DFT results

Compound & Space group & Case & Method & Remark & Result \\
\hline
NbCr2C2 & R-3m & +1.5% uniaxial strain along [1-100] & r²SCAN & - & electronic density of states near the Fermi level (within about 0.2 eV) 0.915 states/eV per atom; strain energy E$_{s}$ 2.663 meV/atom \\
WCuAl2 & I4/mmm & - & r²SCAN & - & electronic density of states near the Fermi level (within about 0.2 eV) 0.969 states/eV per atom; average v$_{F}$ 2.291 10⁵ m/s \\
beta-P$_{2}$W & - & - & HSEsol+SOC & - & electronic density of states near the Fermi level (within about 0.2 eV) 0.137 states/eV per atom \\
CaPtAsN & P4/nmm & - & r²SCAN+SOC & - & electronic density of states near the Fermi level (within about 0.2 eV) 0.422 states/eV per atom \\
hexagonal close-packed Ti & - & strained +5.4% in shear between [0001] and [11-20] & HSE06 & - & electronic density of states near the Fermi level (within about 0.2 eV) 0.602 states/eV per atom; average v$_{F}$ 4.091 10⁵ m/s; strain energy E$_{s}$ 11.07 meV/atom; stress in shear 3.651 GPa \\
CuIr$_{2}$Zn & P4mm & uniaxial [100] strain of -0.75% & LDA & - & electronic density of states near the Fermi level (within about 0.2 eV) 0.723 states/eV per atom; average v$_{F}$ 3.720 10⁵ m/s; strain energy E$_{s}$ 0.562 meV/atom; uniaxial normal stress (compression negative) -2.061 GPa \\
C$_{3}$Ge$_{2}$Si$_{5}$ & I-4m2 & under biaxial strain of +0.8% in the (001) plane & HSE06 & - & electronic density of states near the Fermi level (within about 0.2 eV) 0.096 states/eV per atom; avg. in-plane stress (+ = tension) 1.488 GPa \\
Hf2O & P-3m1 & - & LDA & - & electronic density of states near the Fermi level (within about 0.2 eV) 0.258 states/eV per atom; average v$_{F}$ 6.005 10⁵ m/s \\
Fe$_{2}$MnSi$_{3}$ & Cmmm & - & r²SCAN & - & electronic density of states near the Fermi level (within about 0.2 eV) 0.430 states/eV per atom; near-E$_{F}$ spin polarization -43.32 %; largest single-site spin moment (m$_{max}$) 2.020 μB \\
CGa$_{2}$ & P-3m1 & - & r²SCAN & - & electronic density of states near the Fermi level (within about 0.2 eV) 0.172 states/eV per atom; average v$_{F}$ 9.523 10⁵ m/s; direction-averaged Drude plasma frequency 6.242 eV; free-carrier plasma energy in the ab plane 6.130 eV; bare c-axis plasma frequency ω$_{p}$,c 6.459 eV; direction-averaged ρλ 14.74 10⁻¹⁶ Ω m² \\
AuCu$_{5}$ & C2/m & in the Cu$_{5}$In lattice & rev-vdW-DF2 & - & electronic density of states near the Fermi level (within about 0.2 eV) 0.299 states/eV per atom \\
ordered HfZn$_{0.5}$Cd$_{0.5}$ & P4/mmm & - & HSE06 & doubtful: the average over energy may be far from the value at the Fermi level itself, and can even change the other way & electronic density of states near the Fermi level (within about 0.2 eV) 0.605 states/eV per atom \\